At the r2SCAN+rVV10 level, LiPb2InI6 [R3] shows a zz component of the Li electric-field-gradient tensor in its principal axis system of 0.00 ×10²¹ V/m², a zz component of the In electric-field-gradient tensor in its principal axis system of 0.42 ×10²¹ V/m², an indium electric field gradient (EFG) asymmetry parameter of 0.00, an absolute value of the nuclear quadrupole coupling constant of indium of 7.79 MHz and a highest NQR transition frequency for In of 1.30 MHz.
According to r2SCAN shifted to the HSE06 gap, monazite-type PbCrO4 has a static refractive index n(0) of 2.33, an electronic contribution to the dielectric constant of 5.41, a real part of the complex refractive index at 589 nm of 2.47, a birefringence in the long-wavelength limit of 0.174, a Δn at 589 nm of 0.243 and a V-number of 10. Experiment gives it a refractive index of 2.31 (crocoite) and a size of the birefringence of 0.35 (crocoite, single crystal, at 589 nm).
At the r2SCAN meta-GGA level, CaRhIrSi2 [I-4m2] shows a formation enthalpy of -1.0 eV/atom.
According to r2SCAN+U, EuMnO3 [Pnma] has a site-projected magnetic moment of Eu of 6.23 μB and a site-projected magnetic moment of Mn of 3.27 μB.
According to r2SCAN meta-GGA, MnPdAuAl [F-43m] has a L* of 79, an a* of 15, a CIE 1976 b* coordinate of 24 and a C*_ab of 28.
At the r2SCAN+U shifted to the HSE06 gap level, Ca4MnF10 [R-3m] shows an absorption threshold for vertical transitions at α = 1 μm⁻¹ of 7.35 eV, a calculated absorption edge offset above E_g of 0.90 eV, an absorption threshold for vertical transitions at α = 10 μm⁻¹ of 8.94 eV, a coefficient of direct absorption for 589 nm light of 0.00 per μm and a limiting efficiency of a 0.5-micrometre-thick solar cell based on the direct absorption spectrum of 0.0 %.
According to GW (G0W0@r2SCAN), FeAsSe [P2_1/c] has a calculated band gap of 0.7 eV. Measurements on it find a band gap of 0.6 eV (arsenopyrite type, ceramic, thermal gap, from data at 600-900 K, resistivity versus temperature).
According to r2SCAN+rVV10, C9H10ClNO3 [Cc] has an E_above_hull of 227 meV atom⁻¹, a crystal binding energy relative to isolated atoms of 4.82 eV/atom and a mass density of 1.62 g/cm³.